Computed values

monoclinic HfO2 (P21/c), interstitial Fe, charge +3, 3 unpaired electrons by r2SCAN + T-matrix (remark: not checked against measurements; the defect's scattering is probably a little low; a charged defect's resonance can depend on the cell's size; leaves out scattering by the defect's spin or reorientation; the host's anharmonic force constants fit less well than usual) => ν_res, lowest resonant scattering frequency of phonons, sharp or broad, from phase shifts 4.6 THz
dissociation step *CCCHC(O)CO → *CCCHCO + *CO on the (100) facet of Rh by r2SCAN+rVV10//rev-vdW-DF2 (remark: not checked against measurements) => reaction energy with each species adsorbed separately -1.03 eV
first intermediate in the aqueous cleavage of the Ta-O bond of TaO(OH)2-OTaO(OH)2 (a cluster model of Ta2O5) by HO2⁻ (keeping its O-O bond), 3 further explicit waters, etchant at 1 mol/L, a path on which the metal first binds the new group; at this point: with the bond whole and a new group other than water on the metal by ωB97M-V/SMD//B3LYP-D4 => WBI(Ta–O_leaving) 0.69
gas-phase addition of BCl3 to MoOCl3 to form Mo(BCl2O)Cl4 by PW6B95-D3(BJ)//ωB97X-D3(BJ) (remark: not checked against measurements) => transition-state enthalpy at 298 K relative to the separated reactants, doublet path, step 2 of 2 -22.1 kJ mol⁻¹
(100) face of germanium in the 2×1 reconstruction, with each dimer passivated by one OH and one H and OH confined to one side of the row, etch step (*Ge)2(*GeH)Ge(OH) + HCl(g) → (*Ge)(*GeH)GeCl(OH) + *GeH (HCl breaking the Ge-Ge back bond), reacting Ge with initial Ge–O 1.80 Å and Ge–Ge 2.44, 2.45, 2.52 Å, 2.45 Å bond cleaved, 1.28 nm² supercell by r2SCAN+rVV10 => ΔZPE of reaction, from isolated reactants to product 0.04 eV
clean Al(100) surface after addition of 3.1 Cl/nm², recoil ejection of AlCl from the surface, kick along the outward normal to the group fragment of 1 Al and 1 Cl as a whole with ligands that it shared with its neighbours, which has 6 Al-Al and 1 Cl-Al bonds to the surface and whose Al lies 3.98 Å below the highest atom, 1.27 nm² cell at 0 K, one trajectory after a recoil of 4.351 eV by r2SCAN molecular dynamics => rise of the fragment of 1 Al and 1 Cl (at 15.17 fs) 0.54 Å, rise of the fragment of 1 Al and 1 Cl (at 31.4 fs) 1.07 Å, rise of the fragment of 1 Al and 1 Cl (at 49.19 fs) 1.57 Å, rise of the fragment of 1 Al and 1 Cl (at 67.57 fs) 2.02 Å, rise of the fragment of 1 Al and 1 Cl (at 93.01 fs) 2.54 Å, rise of the fragment of 1 Al and 1 Cl (at 120.28 fs) 3.01 Å
wurtzite aluminium nitride, gallium–nitrogen defect pair (Ga_Al–N_i), charge +1, spin 1, about Cs symmetry, nucleus: N with 3 Al at 1.87 to 1.91 Å and 1 Ga at 1.89 Å, 2.85 Å from the atom with the most spin, mean of 2 alike by DD-PBE0 on HSE06 geometries => isotropic ¹⁴N hfcc 2.93 MHz, ¹⁴N dipolar HFCC A_dip (A∥ = A_iso + 2A_dip) 0.94 MHz, ¹⁴N nuclear quadrupole coupling constant 1.19 MHz, Voronoi spin population of the atom 0.032 electrons
Y2O3(111) (bixbyite, hydroxylated, bridging OH: 3.1 nm⁻²), Mo atom (in ClMoO2; bonded to 2 O and Cl, and to 2 O of the surface) of reacted MoO2Cl2 (split into ClMoO2 (on O and Y) and Cl (on Y)), at a coverage of 0.52/nm² by r2SCAN ΔSCF on r2SCAN+rVV10 geometries (remark: not checked against measurements; other products may be lower; less sure for a transition metal in a compound) => initial-state contribution to the Mo 3d5/2 core-level shift relative to Mo bonded to 2 O and 2 Cl in gas-phase MoO2Cl2 -1.88 eV